Simulation summary

Within HSE06 with spin-orbit coupling, PbPoO3 (space group P41) is found to have an energy gap E_g from the HSE06 hybrid functional with spin–orbit interaction of 2.71 eV, a HSE06 spin-splitting energy ΔE at the VBM of 97 meV, a HSE06 valence-band-edge Rashba constant of 0.51 eV Å, a uniaxial share of the spin texture around the valence band maximum, calculated with HSE06 of 98 %, an overall proportion of VBM spin polarization along one axis from HSE06 of 50 % and a CBM spin splitting (HSE06) of 160 meV.
Within HSE06 with spin-orbit coupling, Tl2Te3(PF6)2 (space group P1) is found to have an energy gap E_g from the HSE06 hybrid functional with spin–orbit interaction of 1.95 eV, a HSE06 spin-splitting energy ΔE at the VBM of 280 meV, a HSE06 valence-band-edge Rashba constant of 1.06 eV Å, a uniaxial share of the spin texture around the valence band maximum, calculated with HSE06 of 99 %, an overall proportion of VBM spin polarization along one axis from HSE06 of 99 % and a CBM spin splitting (HSE06) of 102 meV.
Within HSE06 with spin-orbit coupling, AuGaP4 (space group No. 20) is found to have an energy gap E_g from the HSE06 hybrid functional with spin–orbit interaction of 0.67 eV, a HSE06 spin-splitting energy ΔE at the VBM of 14 meV, a HSE06 valence-band-edge Rashba constant of 0.34 eV Å, a uniaxial share of the spin texture around the valence band maximum, calculated with HSE06 of 99 %, an overall proportion of VBM spin polarization along one axis from HSE06 of 93 % and a CBM spin splitting (HSE06) of 40 meV.
Within HSE06 with spin-orbit coupling, Zr3Po3Cl14 (space group P1) is found to have an energy gap E_g from the HSE06 hybrid functional with spin–orbit interaction of 0.96 eV, a HSE06 spin-splitting energy ΔE at the VBM of 308 meV, a HSE06 valence-band-edge Rashba constant of 2.40 eV Å, a uniaxial share of the spin texture around the valence band maximum, calculated with HSE06 of 99 %, an overall proportion of VBM spin polarization along one axis from HSE06 of 99 % and a CBM spin splitting (HSE06) of 173 meV.
Ga3PTe3 (space group C2221) was studied in HSE06 with spin-orbit coupling, where its energy gap E_g from the HSE06 hybrid functional with spin–orbit interaction equals 1.05 eV, its HSE06 spin-splitting energy ΔE at the VBM equals 11 meV, its HSE06 valence-band-edge Rashba constant equals 0.30 eV Å, its uniaxial share of the spin texture around the valence band maximum, calculated with HSE06 equals 96 %, its overall proportion of VBM spin polarization along one axis from HSE06 equals 88 % and its CBM spin splitting (HSE06) equals 46 meV.
Li2GeTe3 (space group No. 36) was studied in HSE06 with spin-orbit coupling, where its energy gap E_g from the HSE06 hybrid functional with spin–orbit interaction equals 1.29 eV, its HSE06 spin-splitting energy ΔE at the VBM equals 20 meV, its HSE06 valence-band-edge Rashba constant equals 0.35 eV Å, its uniaxial share of the spin texture around the valence band maximum, calculated with HSE06 equals 100 %, its overall proportion of VBM spin polarization along one axis from HSE06 equals 100 % and its CBM spin splitting (HSE06) equals 3 meV.